Computed values

DFT (PBE) gives AgCu$_{2}$Ni in #160 (+2% uniaxial strain along [0001]) a D(E) averaged from about 0.2 eV below to about 0.2 eV above E$_{F}$ of 0.581 states/eV per atom, an average v$_{F}$ of 5.125 10⁵ m/s, an elastic strain energy of 2.657 meV per atom and a uniaxial stress (tension positive) of 3.277 GPa.

DFT (PBE) predicts that ordered Na$_{0.75}$Li$_{0.25}$S in #187 (-2% uniaxial strain along [0001]) has a computed minimum direct energy gap of 1.177 eV.

optB88-vdW gives SbTaBi2I2 in P-6m2 a V/N of 30.8 Å³ per atom.

DFT (PBEsol) predicts that CdHg$_{4}$Te$_{6}$Zn in #8 has an enthalpy of formation of -0.22 eV/atom.